First-principles data

La2Pt3NiAl4 (P-4m2), neutral platinum vacancy defect (VPt) (5-fold site), 30-atom cell by r2SCAN meta-GGA -> average outward displacement of the defect's nearest neighbors 0.075 Å, max. displacement of host atoms 0.135 Å
AmSb (R-3m), Y substituting for Am, 1 in 14 by GGA-PBEsol (remark: doubtful) -> average DOS within approximately ±0.4 eV of the Fermi level 2.150 states/eV per atom
TiMo6 (Fmmm) by GGA-PBEsol -> lowest zone-center optical phonon frequency (negative if imaginary) 63.06 cm-1
GaAlNP (Pmn21), manganese-on-aluminum substitution (MnAl), 25% Mn by rSCAN -> calculated HOMO-LUMO gap 0.000 eV
PuBi (Fm-3m), lanthanum-on-plutonium substitution (LaPu), 1 in 16 by BEEF-vdW (remark: doubtful) -> average DOS within approximately ±0.4 eV of the Fermi level 3.105 states/eV per atom, spin polarisation near the Fermi level 46.10 %, total magnetic moment per cell 46.6 μ_B, max. atomic spin moment m_s 5.346 μ_B
MnCoGe (Pnma), (010)-oriented surface, 7.4 Å film by r2SCAN meta-GGA -> average distance from each atom to its closest neighbor 2.393 Å, film thickness (nucleus to nucleus) 6.228 Å, shortest nearest-neighbor distance 2.287 Å
Fe2Co2Ni (I4mm) by GGA-PBEsol -> B_0 209 GPa
V2GaC (P63/mmc), Fe substituting for V, 6.25% Fe by r2SCAN meta-GGA -> average DOS within approximately ±0.4 eV of the Fermi level 0.556 states/eV per atom, spin polarisation near the Fermi level -2.65 %, max. atomic spin moment m_s 2.479 μ_B
HfZr2TiN4 (P3m1), (11-20)-oriented surface, 7.7 Å film by rev-vdW-DF2 -> average DOS within approximately ±0.2 eV of the Fermi level 0.520 states/eV per atom
BaNi2Ge (R-3m), (11-20)-oriented surface, 8.2 Å film by DFT-LDA (remark: doubtful) -> average DOS within approximately ±0.2 eV of the Fermi level 0.826 states/eV per atom
WRuNi2 (I-4m2), (100)-oriented surface, 3.7 Å film by GGA-PBEsol -> surface energy σ 3.12 J/m2
SrPt2Ge (P63/mmc), (10-10)-oriented surface, 11.3 Å film by MS-B86bl -> average DOS within approximately ±0.2 eV of the Fermi level 0.463 states/eV per atom
BaMgAsH (P4/nmm) by PET-OMat-S (machine-learned potential) -> elastic modulus C44 26.16 GPa, VRH Poisson's ratio 0.228, v_L (polycrystal) 4.061 km s⁻¹, polycrystalline shear wave velocity 2.410 km s⁻¹, Debye temperature Θ_D from the average sound velocity 277.1 K
FrLuS2 (P63/mmc), (11-20) surface, 9.9 Å film by HSE06 hybrid DFT -> calculated minimum direct energy gap 2.936 eV
InZr5N4 (C2/m) by PET-MAD-S 1.6 (machine-learned potential) -> VRH shear modulus G 73.23 GPa, Hill Young's modulus E_H 189.7 GPa, highest phonon frequency at q = 0 for the cell used in the calculation 506.5 cm-1, VRH Poisson's ratio 0.295, v_L (polycrystal) 6.034 km s⁻¹, polycrystalline shear wave velocity 3.255 km s⁻¹
Mg4La2IrRh (Amm2), calcium-on-magnesium substitution (CaMg) (next to 2 Ir, 5 La, 4 Mg and 1 Rh), 1 in 12 by r2SCAN meta-GGA -> ΔE_sub 0.52 eV
langasite-type Ca3Al3Si2TaO14, neutral calcium vacancy defect (VCa), 46-atom cell by GGA-PBEsol -> total magnetic moment per cell 2 μ_B, max. atomic spin moment m_s 0.376 μ_B
Sb2SSeI2 (Pm) by PBEsol+D3(BJ) -> electron band mass 0.22 m_0
Cu4In4Se7S (Imm2) by r2SCAN+D3(BJ) (remark: doubtful: it includes the strain energy of another functional's geometry) -> E_f -0.55 eV atom⁻¹
Ge4C (R-3m) by PET-MAD-S 1.6 (machine-learned potential) -> lowest zone-center optical phonon frequency (negative if imaginary) 44.68 cm-1
CaIrCoSi2 (I-4m2), (100)-oriented surface, 5.9 Å film by GGA-PBEsol -> average DOS within approximately ±0.2 eV of the Fermi level 0.774 states/eV per atom
MgScIr2Ga2 (P-3m1), (11-20)-oriented surface, 6.5 Å film by HSE12 -> electron work function 4.44 eV
PdAsS (P213) by GGA-PBEsol -> average DOS within approximately ±0.4 eV of the Fermi level 0.438 states/eV per atom
Ti4CoBi2 (I4/mcm) by HSE06 hybrid DFT -> average DOS within approximately ±0.4 eV of the Fermi level 0.523 states/eV per atom